Simulation summary

When gaseous Zr(vinyl)Cl3 is calculated with PBE0-D3(BJ), the r(Zr-C) between the central atom and the ligand is 2.143 Å, the shortest Zr–Cl bond distance between the central atom and a ligand is 2.326 Å, the d_max(Zr-Cl), center to ligand is 2.342 Å, the intrinsic atomic orbital charge on the central Zr is 1.27 e and the QTAIM atomic charge q(Zr) at the central atom is 2.32 e. We ran r2SCAN on the substitutional-interstitial Zr-C pair (Zr on the Cu site) in Cu in #225 (108-site supercell) and found that its Zr–C separation in the most stable configuration found is 2.10 Å.